{"formula": "rhombohedral Li2ScTaCo4", "sg": "R-3m, #166", "xc": "MACE-MPA-0 (machine-learned potential)", "cell volume per atom [Å³/atom]": 13.0}
{"formula": "spinel cadmium aluminum selenide", "case": "cell parameters taken from CdCr2Se4", "xc": "PBE", "mean NN distance [Å]": 2.581, "mean distance d_avg of the 6 nearest atoms from the Al site [Å]": 2.576}
{"formula": "cubic ZrIr4Hg", "sg": "F-43m, #216", "xc": "LDA", "near-Fermi-level density of states (DOS, window half-width ≈ 0.2 eV) [states/eV per atom]": 0.886}
{"formula": "Ga3TeSeS", "case": "sheet", "xc": "r2SCAN", "remark": "doubtful", "hole effective mass (harmonic mean over directions) [m₀]": 3.845}
{"formula": "AlB2N3", "sg": "Fmm2", "case": "at 2 GPa", "xc": "rVV10", "theoretical direct band gap [eV]": 3.565}
{"formula": "TiS2", "case": "sheet", "xc": "r2SCAN+SOC", "ionization potential (IP) [eV]": 6.08}
{"formula": "monoclinic zinc silicon nitride", "sg": "P21/c, #14", "case": "-1% equibiaxial strain in (001)", "xc": "SevenNet-l3i5 (machine-learned potential)", "strain-induced change in total energy [meV per atom]": 2.121, "mean in-plane stress (negative in compression) [GPa]": -3.063}
{"formula": "triclinic SnGeS3Se", "sg": "P1, #1", "case": "+3% biaxial strain parallel to (001), zero out-of-plane strain", "xc": "LDA", "average electron effective mass [m₀]": 0.28}
{"formula": "tetragonal Y4Sb2O", "sg": "I4/mmm, #139", "xc": "MACE-MPA-0 (machine-learned potential)", "lowest zone-center optical phonon frequency (negative if imaginary) [cm-1]": -145.3}
{"formula": "trigonal Mg3Zn3S5Se", "sg": "P3m1, #156", "xc": "revPBE", "remark": "doubtful: it includes the strain energy of another functional's geometry", "ΔEf [eV atom⁻¹]": -1.05}
{"formula": "monoclinic Cd3ZnSSe3", "sg": "Cm, #8", "xc": "HSE06@PBE", "theoretical direct band gap [eV]": 1.550}
{"formula": "Cd2Pb3Se2Te3", "sg": "Cm", "xc": "BLYP", "theoretical direct band gap [eV]": 1.246}
{"formula": "monoclinic Ge4SSe2Te", "sg": "Pm, #6", "xc": "PBE+D2", "hole effective mass (harmonic mean over directions) [m₀]": 0.510}
{"formula": "orthorhombic TaNbP2", "sg": "Pmm2, #25", "case": "strained +1.8% in shear between [001] and [010]", "xc": "PBEsol", "mean NN distance [Å]": 2.499, "shortest P nearest-neighbour distance [Å]": 2.498, "maximum distance from P to its first-shell neighbors [Å]": 2.546}
{"formula": "CdBr2", "case": "sheet", "xc": "PBE+D3(BJ)", "electron affinity [eV]": 3.69}
{"formula": "NbTiSiGe", "sg": "Pm", "xc": "LDA", "density [g/cm³]": 6.661, "mean NN distance [Å]": 2.510, "lattice constant a [Å]": 5.022, "b lattice parameter [Å]": 3.682, "c lattice constant [Å]": 6.512, "β (conventional cell) [°]": 90.16}